Calculated properties

Within r2SCAN+rVV10, trizinc bis(orthophosphate) [#1] is found to have a crystal density of 4.52 g/cm3 and a cohesive energy of the solid of 4.85 eV/atom. When Zn3(PO4)2 (monoclinic) is measured, the density is 4 g/cm³ (288 K).

Within DFT-r2SCAN, FeB-type CuY [#62] is found to have a crystal density of 5.88 g/cm3, a formation energy with respect to competing phases of -39 meV per atom, a cohesive energy of the solid of 4.26 eV/atom and an electronic density of states at the Fermi level N(EF) of 0.61 per eV per atom.

Within DFT-r2SCAN, NbNaB2O6 [#4] is found to have a crystal density of 3.07 g/cm3 and a cohesive energy of the solid of 6.34 eV/atom.

Within DFT-r2SCAN, RhCoO3 [#161] is found to have a crystal density of 7.34 g/cm3 and a cohesive energy of the solid of 4.82 eV/atom.

hexagonal magnesium boronitride was studied in DFT-r2SCAN, where its crystal density equals 2.41 g/cm3, its formation energy with respect to competing phases equals 16 meV per atom and its cohesive energy of the solid equals 4.71 eV/atom. In the lab, Mg3BN3 (P63/mmc) shows a density of 2.4 g/cm³ (hexagonal, Mg3BN3(I), low-pressure phase, calculated from lattice parameters).

K3Na3La4O9 [R3m] was studied in DFT (LDA), where its crystal density equals 4.77 g/cm3.

Within DFT-r2SCAN, CsBr2F [#123] is found to have a crystal density of 3.85 g/cm3.

Os2KB2 [#139] was studied in DFT-r2SCAN, where its crystal density equals 7.90 g/cm3, its formation energy with respect to competing phases equals 210 meV per atom, its cohesive energy of the solid equals 5.89 eV/atom and its electronic density of states at the Fermi level N(EF) equals 0.47 per eV per atom.

YCaOF3 [#160] was studied in DFT-r2SCAN, where its crystal density equals 4.25 g/cm3, its formation energy with respect to competing phases equals 36 meV per atom and its cohesive energy of the solid equals 6.14 eV/atom.

Within DFT-r2SCAN, double perovskite TaGdCa2O6 is found to have a crystal density of 6.42 g/cm3, a formation energy with respect to competing phases of 16 meV per atom and a cohesive energy of the solid of 6.74 eV/atom.

Within DFT-r2SCAN, ThCr2Si2-type Ir2YSi2 is found to have a crystal density of 10.73 g/cm3, a cohesive energy of the solid of 6.72 eV/atom and an electronic density of states at the Fermi level N(EF) of 0.35 per eV per atom.

Ni3LaCa [#39] was studied in DFT-r2SCAN, where its crystal density equals 6.42 g/cm3, its formation energy with respect to competing phases equals 5 meV per atom, its cohesive energy of the solid equals 4.20 eV/atom and its electronic density of states at the Fermi level N(EF) equals 0.68 per eV per atom.

Within optB86b-vdW, In3Te2Se2 [#166] is found to have a crystal density of 6.42 g/cm3, a formation energy with respect to competing phases of 11 meV per atom and an electronic density of states at the Fermi level N(EF) of 0.20 per eV per atom.

TlPd3Ra2 [#8] was studied in DFT-r2SCAN, where its crystal density equals 9.38 g/cm3, its formation energy with respect to competing phases equals 45 meV per atom, its cohesive energy of the solid equals 3.33 eV/atom and its electronic density of states at the Fermi level N(EF) equals 0.37 per eV per atom.

ReWSiB [#47] was studied in DFT-r2SCAN, where its crystal density equals 14.28 g/cm3, its formation energy with respect to competing phases equals 63 meV per atom, its cohesive energy of the solid equals 6.90 eV/atom and its electronic density of states at the Fermi level N(EF) equals 0.43 per eV per atom.

MoLiNaO4 [#63] was studied in DFT-r2SCAN, where its crystal density equals 3.37 g/cm3 and its cohesive energy of the solid equals 5.05 eV/atom.

Hf5N6 [#166] was studied in DFT-r2SCAN, where its crystal density equals 11.37 g/cm3, its cohesive energy of the solid equals 7.25 eV/atom and its electronic density of states at the Fermi level N(EF) equals 0.159 per eV per atom.

Within DFT-PBE, cobalt(IV) oxide [#164] is found to have a crystal density of 4.19 g/cm3, a formation energy with respect to competing phases of 64 meV per atom, a cohesive energy of the solid of 4.62 eV/atom and an electronic density of states at the Fermi level N(EF) of 0.64 per eV per atom.

PtMgTb [#189] was studied in DFT-r2SCAN, where its crystal density equals 9.87 g/cm3, its formation energy with respect to competing phases equals -51 meV per atom and its electronic density of states at the Fermi level N(EF) equals 0.77 per eV per atom.

Within r2SCAN+rVV10, orthorhombic barium metasilicate is found to have a crystal density of 4.49 g/cm3, a formation energy with respect to competing phases of 7 meV per atom and a cohesive energy of the solid of 6.39 eV/atom. As measured, BaSiO3 (P212121) has a density of 4.399 g/cm³ (orthorhombic, 298 K).

Within r2SCAN+rVV10, ordered K0.5Na2.5P [#71] is found to have a crystal density of 1.57 g/cm3, a formation energy with respect to competing phases of 65 meV per atom and a cohesive energy of the solid of 2.11 eV/atom.

CaCsAs [#62] was studied in r2SCAN+rVV10, where its crystal density equals 4.13 g/cm3, its formation energy with respect to competing phases equals 82 meV per atom and its cohesive energy of the solid equals 3.02 eV/atom.

Within optB86b-vdW, GaY2I2 [#166] is found to have a crystal density of 5.28 g/cm3, a formation energy with respect to competing phases of 20 meV per atom and an electronic density of states at the Fermi level N(EF) of 0.37 per eV per atom.

Within DFT-r2SCAN, Ni2SrSi2 [#139] is found to have a crystal density of 5.19 g/cm3, a formation energy with respect to competing phases of 23 meV per atom, a cohesive energy of the solid of 4.65 eV/atom and an electronic density of states at the Fermi level N(EF) of 0.57 per eV per atom.